Within r2SCAN molecular dynamics, a recoiling Si atom in Si2N2O (sinoite structure, axes c < b < a, bonded to 3 N and 1 O, 200-atom cell at 0 K, kicked about 3° off [010], 31° from pointing at a bonded neighbour, on a line that passes 0.9 Å from the N atom 1.5 Å ahead) is found to have a maximum PKA displacement at a recoil energy of 11.9 eV of 1.05 Å, a maximum PKA displacement at a recoil energy of 17.2 eV of 1.64 Å, a maximum PKA displacement at a recoil energy of 20.6 eV of 1.91 Å, a maximum PKA displacement at a recoil energy of 24.8 eV of 2.22 Å, a maximum PKA displacement at a recoil energy of 29.7 eV of 2.73 Å and a maximum PKA displacement at a recoil energy of 35.7 eV of 3.45 Å. The P knock-on in cubic indium phosphide (space group F-43m) (PKA bonded to 4 In, 144-atom supercell, 0 K, recoil along [0.75 0.4 1], 54° from the direction to a bonded neighbor, impact parameter 1.4 Å relative to the P atom 3.9 Å ahead) was studied in r2SCAN molecular dynamics (remark: may be off, as a trajectory didn't conserve energy well), where its maximum PKA displacement at a recoil energy of 10.9 eV equals 5.47 Å.